DFT results

According to r²SCAN, the $\mathrm{In_{Al}}$ defect (next to 9 Al and 3 Cu) in Al$_3$CuTi$_4$ (space group P3m1, trigonal) (1-in-12 replacement) has a substitutional energy of 0.70 eV. At the r²SCAN+rVV10 level, a neutral N vacancy (site 5 of 8) in InGaAl2N4 (space group P3m1) (48-atom cell, from the pure elements) shows a formation energy of 5.74 eV. According to vdW-DF-C09, the PtCa$_2$O$_4$(100) surface (space group Pbam, orthorhombic) (t$_{film}$ = 14.3 Å) has an ionization energy of 3.98 eV. According to HSE06, Y4MnRe5Ni2Si8 (space group I-42m) (remark: doubtful: the cell isn't fully relaxed) has an electronic density of states near the Fermi level (within about 0.4 eV) of 0.428 states/eV per atom, a spin polarization ratio near the Fermi energy of -1.72 %, a highest spin moment of any atom of 3.797 μ_B and a mixing enthalpy with respect to P-4m2 Y$_2$Mn$_3$NiSi$_4$ and P-4m2 Y$_2$Re$_3$NiSi$_4$ of -8.797 meV/atom. Experimentally, PtS (tetragonal, B17, P42/mmc) has a band gap of 0.64 eV (polycrystal, thermal gap, p-type). According to HSE06, the $\mathrm{Bi_{Pt}}$ defect in platinum(II) sulfide (space group P4$_2$/mmc, tetragonal) (1-in-16 replacement) has a calculated largest spacing between adjacent energy levels near the Fermi level of 1.216 eV and a calculated highest occupied to lowest unoccupied eigenvalue gap of 0.000 eV. According to LDA, the Ba$_4$SbTe$_2$Br(100) surface (space group I4/mmm, tetragonal) (t$_{film}$ = 6.9 Å) (remark: doubtful: it includes the strain energy of another functional's geometry) has a specific surface energy of 0.34 J/m^2. At the r²SCAN+D3(BJ) level, GaIn$_6$ScN$_8$ (space group Pm, monoclinic) shows a calculated largest spacing between adjacent energy levels near the Fermi level of 0.649 eV and a calculated highest occupied to lowest unoccupied eigenvalue gap of 0.649 eV. According to MACE-MPA-0 (machine-learned potential), Ni$_6$Ge$_2$Si (space group P-62m, hexagonal) (remark: without LO-TO splitting) has a highest phonon wavenumber at q = 0 (without LO–TO splitting) of 366 cm⁻¹.